First-principles data

Crystal, Symmetry, System, Method, Remark, Mean density of states in a window of roughly ±0.4 eV centred on E_F [states/eV per atom]
CoNiSi2Ge2, R3m, 2 + 2 superlattice, DFT (PBE), "doubtful: the average over energy may be far from the value at the Fermi level itself, and can even change the other way", 0.268